- the gas-phase dissociative electron attachment e⁻ + AlCl2(OH2) → AlCl(OH2) + Cl⁻: B2GP-PLYP-D3(BJ)//ωB97X-D3(BJ) (remark: not checked against measurements) thermochemical threshold at 0 K -0.02 eV
- gas-phase dissociative ionization e⁻ + GaMe2 → GaMe + CH3⁺ + 2 e⁻: ωB97M-V//ωB97X-D3(BJ) (remark: not checked against measurements) thermochemical threshold at 0 K 11.10 eV
- gas-phase dissociative ionization e⁻ + Ge(NMe2)2 → Ge(NMe2) + NMe2⁺ + 2 e⁻: PBE0-D3(BJ)//ωB97X-D3(BJ) (remark: not checked against measurements; a ground state's spin is unsure; the ion is taken intact, though it has a lower isomer) thermochemical threshold at 0 K 11.45 eV
- the gas-phase dissociative ionization e⁻ + CaMe → Ca + CH3⁺ + 2 e⁻: PBE0-D3(BJ)//ωB97X-D3(BJ) (remark: not checked against measurements) thermochemical threshold at 0 K 11.58 eV
- gas-phase dissociative electron attachment e⁻ + Si(OH)(OEt)2 → Si(OEt)2⁻ + OH: PBE0-D3(BJ)//ωB97X-D3(BJ) (remark: not checked against measurements) thermochemical threshold at 0 K 3.48 eV
- gas-phase dissociative ionization e⁻ + Ta(NEt2)2 → Ta(NEt2) + NEt2⁺ (rearranged) + 2 e⁻: r2SCAN-D4//ωB97X-D3(BJ) (remark: not checked against measurements) thermochemical threshold at 0 K 9.12 eV
- the gas-phase dissociative ionization e⁻ + AsMe → As⁺ + CH3 + 2 e⁻: ωB97M-V//ωB97X-D3(BJ) (remark: not checked against measurements; an atom's spin-orbit lowering may be too small) thermochemical threshold at 0 K 12.01 eV
- the gas-phase dissociative electron attachment e⁻ + HfMeCl3 → HfCl3⁻ + CH3: r2SCAN-D4//ωB97X-D3(BJ) (remark: not checked against measurements) thermochemical threshold at 0 K 2.09 eV
- dissociative electron ionisation of an isolated BO(OH) molecule into B(OH)⁺, atomic oxygen and 2 outgoing electrons: r2SCAN-D4//ωB97X-D3(BJ) (remark: not checked against measurements) thermochemical threshold at 0 K 17.21 eV
- the gas-phase dissociative ionization e⁻ + Zn(NEt2) → Zn + NEt2⁺ (rearranged) + 2 e⁻: PBE0-D3(BJ)//ωB97X-D3(BJ) (remark: not checked against measurements) thermochemical threshold at 0 K 5.59 eV
- PH2⁻ formation by dissociative electron capture in gaseous PH2(vinyl) with loss of a C2H3 radical: ωB97M-V//ωB97X-D3(BJ) (remark: not checked against measurements) thermochemical threshold at 0 K 2.25 eV
- the gas-phase dissociative ionization e⁻ + MoCp2(OH) → MoCp(OH) + Cp⁺ + 2 e⁻: PBE0-D3(BJ)//ωB97X-D3(BJ) (remark: not checked against measurements) thermochemical threshold at 0 K 11.35 eV
- gas-phase dissociative ionization e⁻ + Rh(C5Me5)(CO)2 → Rh(CO)2 + C5Me5⁺ + 2 e⁻: r2SCAN-D4//ωB97X-D3(BJ) (remark: not checked against measurements) thermochemical threshold at 0 K 10.24 eV
- gas-phase negative ion formation via e⁻ + Si2HCl5 → SiHCl2SiCl2⁻ + Cl, parent molecule: pentachlorodisilane: ωB97M-V//ωB97X-D3(BJ) (remark: not checked against measurements) thermochemical threshold at 0 K 1.56 eV
- the gas-phase dissociative electron attachment e⁻ + AsMe2(iPr) → AsMe(iPr) + CH3⁻: r2SCAN-D4//ωB97X-D3(BJ) (remark: not checked against measurements) thermochemical threshold at 0 K 2.68 eV
- gas-phase dissociative electron attachment e⁻ + ZnEt(OSiH3) → ZnEt⁻ + SiH3O: ωB97M-V//ωB97X-D3(BJ) (remark: not checked against measurements) thermochemical threshold at 0 K 3.82 eV
- gas-phase dissociative ionization e⁻ + RhCp(C2H4) → Rh(C2H4)⁺ + Cp + 2 e⁻: ωB97M-V//ωB97X-D3(BJ) (remark: not checked against measurements) thermochemical threshold at 0 K 10.15 eV
- the gas-phase dissociative ionization e⁻ + BMe(OH)2 → B(OH)2 + CH3⁺ + 2 e⁻: CCSD(T)//ωB97X-D3(BJ) (remark: not checked against measurements) thermochemical threshold at 0 K 14.28 eV
- gas-phase ion-pair formation e⁻ + PhPO3H2 → C6H6O3P⁺ (SMILES [O]P(=O)(O)c1ccccc1) + H⁻ + e⁻, parent molecule: phenylphosphonic acid: r2SCAN-D4//ωB97X-D3(BJ) (remark: not checked against measurements; a ground state's spin is unsure) thermochemical threshold at 0 K 13.47 eV
- the gas-phase dissociative electron attachment e⁻ + ZnMePh → ZnPh + CH3⁻: B2GP-PLYP-D3(BJ)//ωB97X-D3(BJ) (remark: not checked against measurements) thermochemical threshold at 0 K 3.13 eV
- SiH3⁺ + Rh(CO)4 + 2e⁻ fragmentation channel of gas-phase Rh(SiH3)(CO)4 under electron impact: ωB97M-V//ωB97X-D3(BJ) (remark: not checked against measurements) thermochemical threshold at 0 K 10.72 eV
- gas-phase reaction e + GeF2Cl2 → GeF2Cl + Cl⁺ + 2e: r2SCAN-D4//ωB97X-D3(BJ) (remark: not checked against measurements) thermochemical threshold at 0 K 16.88 eV
- gas-phase dissociative electron attachment e⁻ + SnMe(vinyl) → SnMe + C2H3⁻: CCSD(T)//ωB97X-D3(BJ) (remark: not checked against measurements) thermochemical threshold at 0 K 2.13 eV
- gas-phase negative ion formation via e⁻ + RuOF3 → RuOF2⁻ + F: CCSD(T)//ωB97X-D3(BJ) (remark: not checked against measurements; some of this molecule's thresholds have a large triples correction) thermochemical threshold at 0 K 0.36 eV